DFT results

Ba3Hg10In (C2/m), neutral Ba vacancy (18-fold site), 28-atom cell by r2SCAN+SOC -> DOS near E_F (about ±0.4 eV) 0.471 states/eV per atom
Hf3Pt2Se10 (C2/m), two-dimensional (2D) nanosheet, 1 layer by rVV10 -> cleavage energy E_cl 0.4 J/m²
Mg2CdHg5S8 (I-42m) by PET-MAD-S 1.6 (machine-learned potential) -> arithmetic mean of the Voigt and Reuss shear moduli 14.50 GPa, Young's modulus (Voigt–Reuss–Hill average) 40.03 GPa, highest Gamma-point phonon wavenumber of the calculated cell 346.3 cm-1, E_mix (ref. MgCd3S4 and MgHg3S4, both P-4m2) 1.710 meV/atom, Poisson's ratio (Voigt–Reuss–Hill average) 0.381, longitudinal sound speed in the polycrystalline material 3.581 km s⁻¹
V2Pt3S3Se7, neutral Se vacancy (site 6 of 7) in a sheet, 30-atom cell by GAM (remark: doubtful: the moment doesn't fit the electron count, so bands are partly filled on this k-mesh) -> total spin moment per cell 2.165 μB, maximum local spin moment 1.462 μB
CuBS2 (I-42d), Te substituting for Cu, 1 in 8 by r²SCAN (remark: doubtful) -> total spin moment per cell 1 μB, maximum local spin moment 0.285 μB
BeSe2 (Pa-3) by DD-r2SCANH -> computed band gap 1.5 eV
UWB4 (Cmmm), Zr-on-U substitution, 1 in 4 by GGA-PBEsol (remark: doubtful) -> total spin moment per cell 0.938 μB
SnSO5 (C2/c) by WC -> formation energy from the elements -1.3 eV per atom
BaAlSiH (P3m1) by r²SCAN -> atomic volume 21 A^3/atom
CoTl2GeO6 (R3), Pb substituting for Ge, 1 in 4 by GGA-PBEsol -> DOS near E_F (about ±0.4 eV) 0.352 states/eV per atom, DOS spin polarization near E_F -71.22 %, total spin moment per cell 12.6 μB, maximum local spin moment 2.577 μB
Ta2Ru3Co3 (Pmm2) by HSE -> DOS near E_F (about ±0.4 eV) 0.666 states/eV per atom
Mg10SeSTe8 (C222) by HSE -> E_mix (ref. Mg5STe4 and Mg5SeTe4, both I-4m2) -0.152 meV/atom